HSE run on zinc-blende silicon carbide, Cr substituting for Si (Cr_Si), 3C polytype, charge +1, spin 1/2, about D2d symmetry, nucleus: C with 4 Si at 1.88 to 1.89 Å, 3.62 Å from the atom with the most spin, mean of 4 alike finished: isotropic ¹³C hyperfine coupling a = -1.00 MHz, axial ¹³C hyperfine coupling b (A∥ = a + 2b) = 0.15 MHz, net spin on the atom (in its Voronoi cell) = -0.003 electrons, net p spin on the atom (in its PAW sphere) = -0.002 electrons
PBEsol on HSE06 geometries run on diamond (carbon), S-S pair (S_C–S_C), charge -1, spin 1/2, about Cs symmetry, nucleus: C with 3 C at 1.50 to 1.52 Å and 1 S at 1.78 Å, 1.78 Å from the atom with the most spin, mean of 2 alike finished: isotropic ¹³C hyperfine coupling a = 19.5 MHz, axial ¹³C hyperfine coupling b (A∥ = a + 2b) = 3.50 MHz, net spin on the atom (in its Voronoi cell) = 0.037 electrons